Computed values

Task: estimate the DFT (r2SCAN) result for Ba2SrUO6 (P21/c).
Answer: elastic constant (C44) 44.3 GPa, elastic constant (C55) 42.4 GPa, elastic constant (C66) 42.0 GPa, elastic constant (C15) -0.3 GPa, elastic constant (C25) 7.0 GPa and elastic constant (C35) -7.9 GPa